Computed values

[PBE] ordered Ba0.5Sr0.5Mg2Sb2 [P-3m1, #164]: mean atomic volume = 32 Å³/atom
[PBEsol] GaInNSb [Pmm2, #25]: mean atomic volume = 21 Å³/atom
[SevenNet-l3i5 (machine-learned potential)] As2In3P [I-4m2, #119], +1.5% (001) biaxial strain: wavenumber of the lowest-lying optical phonon at the Brillouin zone centre (negative if imaginary) = 56.62 cm^-1
[vdW-DF2] tetragonal HfO2, ε_[100] = -1.6%, uniaxial: energy relative to the unstrained structure = 1.645 meV/atom, σ_uniaxial (tensile > 0) = -2.998 GPa